adsorbate-free Rh(111), band of the rock of CH3 bonded to In (the highest in wavenumber of 3 such; one mode per cell) at the reacting site after the step InMe3 → InMe2* + Me*, lateral cell size 1.0 nm²; rev-vdW-DF2 (remark: not checked against measurements; the product may have lower forms); infrared intensity (per cell, field normal to the surface) 28 km/mol
otherwise H-terminated Si(001)-2×1, band of the O-H stretch of OH bonded to Si (one mode per cell) at the reacting site after the step H2O(g) → OH* + H* (at the two atoms of one dimer (bare Si and bare Ge)), lateral cell size 2.4 nm²; DFT (PBEsol) (remark: not checked against measurements; the product may have lower forms); infrared intensity (per cell, field normal to the surface) 6.8 km/mol
(101)-oriented alpha-cristobalite SiO2 with 4.9 Q3 Si-OH surface sites per nm², band of the Zn-O stretch of OH bonded to Zn (mixed with the Zn-O stretch of O bonded to Si and Zn; motion of the slab's own bonds; one mode per cell) at the reacting site before the step Zn-O-H* + Hf(NMe2)4 → Zn-O-Hf(NMe2)3* + HNMe2 (earlier: ZnMe2 binds at O-H and loses Me as CH4, then H2O replaces the grafted group's Me with OH, releasing CH4), lateral cell size 1.6 nm²; DFT (PBEsol) (remark: not checked against measurements; less sure, as it couples to atoms that were held; rough, from few k-points); infrared intensity (per cell, summed over both in-plane directions) 0.7 km/mol
amorphous InGaZnO4 with a surface OH density of 6.9 nm⁻², band of the bend of OH bonded to Ga (mixed with the rock of CH3 bonded to Si; one mode per cell) at the reacting site after the step O-H* + SiMe3(NMe2) → O-SiMe3* + HNMe2, lateral cell size 1.2 nm²; DFT (PBEsol) (remark: not checked against measurements; one small patch, and a learned potential made the glass; the product may have lower forms; rough, from few k-points); infrared intensity (per cell, summed over both in-plane directions) 84 km/mol
(0001)-oriented α-Al2O3 with a hydroxylated surface (15.3 bridging OH sites/nm²), band of the rock of CH2 bonded to C and Ru (mixed with the twist of CH2 bonded to C and Ru; rock of CH3 bonded to C; the highest in wavenumber of 3 such; one mode per cell) at the reacting site after the step Ru(dmbd)(CO)3 → Ru(dmbd)(CO)2* + CO (dmbd = 2,3-dimethylbutadiene), lateral cell size 1.4 nm²; DFT (PBEsol) (remark: not checked against measurements; the product may have lower forms); infrared intensity (per cell, field normal to the surface) 0.0 km/mol
clean Si0.25Ge0.75(001)-2×1, band of the torsion of BH2 bonded to Si (one mode per cell) at the reacting site after the step BH3(g) → BH2* + H* (at the two atoms of one dimer (bare Si and bare Si)), 2.5 nm² cell; r²SCAN+rVV10 (remark: not checked against measurements; the product may have lower forms); infrared intensity (per cell, field normal to the surface) 0.0 km/mol
bare buckled-dimer Ge(100)-p(2×2) surface, band of the rock of CH3 bonded to N (mixed with the antisymmetric N-C stretch of CH3 bonded to N; the 4th highest in wavenumber of 4 such; one mode per cell) at the reacting site after the step SiMe3(NMe2) → SiMe3* + NMe2*, lateral cell size 1.3 nm²; DFT (PBEsol) (remark: not checked against measurements; the product may have lower forms); infrared intensity (per cell, field normal to the surface) 0.1 km/mol
adsorbate-free Ru(0001), band of the umbrella of CH3 bonded to Al (one mode per cell) at the reacting site before the step AlMe2* → AlMe* + Me* (earlier: AlMe3 monomer dissociates at its bond to Me), lateral cell size 1.0 nm²; rev-vdW-DF2 (remark: not checked against measurements; one Me had left the Al atom beforehand, which the equation doesn't show; other bonds also changed, which the equation doesn't show); infrared intensity (per cell, field normal to the surface) 12 km/mol
bare (0001) facet of β-phase Si3N4, band of the antisymmetric C-H stretch of CH3 bonded to Si (the lower in wavenumber of 2 such; one mode per cell) at the reacting site after the step SiMe3(NMe2) → SiMe3* + NMe2*, lateral cell size 1.5 nm²; DFT (PBEsol) (remark: not checked against measurements; the product may have lower forms); infrared intensity (per cell, field normal to the surface) 3.0 km/mol
adsorbate-free Ir(111), band of the umbrella of CH3 bonded to N (mixed with the antisymmetric deformation of CH3 bonded to Si; 2 modes per cell) at the reacting site after the step SiMe3* → SiMe2* + Me* (earlier: SiMe3(NMe2) dissociates at its bond to NMe2), lateral cell size 1.0 nm²; r²SCAN+rVV10 (remark: not checked against measurements; the product may have lower forms); infrared intensity (per cell, field normal to the surface) 1.4 km/mol
pristine m-HfO2(-111) surface, band of the C-H stretch of CH3 bonded to Si (one mode per cell) at the reacting site after the step SiMe3Cl → SiMe3* + Cl*, lateral cell size 1.3 nm²; r²SCAN+rVV10 (remark: not checked against measurements; the product may have lower forms); infrared intensity (per cell, field normal to the surface) 5.0 km/mol